Formula; Case; Theory; Remark; O 1s binding energy shift in the initial-state approximation, relative to the O mean in the pristine film [eV]; Initial-state O 1s core-level shift (CLS) from the same atom's binding energy in the pristine structure [eV]
reduced-density amorphous InGaZnO₄ (ρ = 4.75 g cm⁻³); "O atom (bonded to 1 In, 1 Ga and 1 Zn; 2.93 Å from the defect) at an O vacancy holding one H (charge -1; as H on metal; the missing O was bonded to 2 In, 1 Ga and 1 Zn; nearest metals Zn at 2.1 Å, Ga at 2.2 Å, In at 2.6 Å, Ga at 3.2 Å and In at 3.2 Å)"; DFT (r2SCAN); "not checked against measurements; a learned potential made the glass; it may ionize in a larger cell; metals trap two of the electrons, and in HSE06 such forms are almost never as stable as charge +1; includes a lasting rearrangement of the glass; without the cell's charged background, about 0.2 eV higher per unit of positive charge; with the core hole its sign may differ"; -0.12; 0.03